- NaCl-type CdSe: r2SCAN meta-GGA ΔE relative to the WZ phase 106.8 meV atom⁻¹
- half-Heusler ScAuSn in F-43m, at 0.5 GPa: HSEsol calculated electronic band gap 0.33 eV
- α-Ta: r2SCAN meta-GGA room-temperature resistivity 14.4 μΩ-cm; vs observed: resistivity 12.4 μΩ cm (bcc, 293 K)
- zvyagintsevite (Pd3Pb): DFT (PBEsol) average Fermi velocity 2.098 10⁵ m/s, G_VRH 56.07 GPa, Young's modulus E in the Hill approximation 150.8 GPa, elastic modulus C11 214.6 GPa, elastic modulus C12 134.9 GPa, elastic modulus C44 70.53 GPa